Computed values

methylated amorphous SiO2 (a model of SiOCH), with 2.8 Si-CH3 and 1.4 OH per nm², dimethylamine adsorbed on a full inhibitor layer of (dimethylamino)trimethylsilane (bound by SiMe3(NMe2) + H* → SiC3H9* + C2H7N; 0.7 per nm²), 1.45 nm² cell | transition-state theory on ωB97M-V//r²SCAN+rVV10 (remark: r2SCAN+rVV10 missed its lab check on layers' densities and losses; one patch of a glass that a learned potential made; the slab may have a lower form) | base-10 logarithm of the rate constant for desorption of the intact molecule in s⁻¹ at 150 °C 12.3 | base-10 logarithm of the rate constant for desorption of the intact molecule in s⁻¹ at 250 °C 12.9